Calculated properties

compound	case	method	ground-state q_Bader(Hf) [e]	change in Hf Bader charge relative to the perfect crystal [e]
monoclinic HfO2	S_O-Zr_Hf associate, charge 0, on the O site with 3 Hf at 2.04 to 2.14 Å, atom: Hf with 6 O at 2.04 to 2.33 Å and 1 S at 2.37 Å, 2.4 Å from the defect	r2SCAN meta-GGA	2.54	-0.11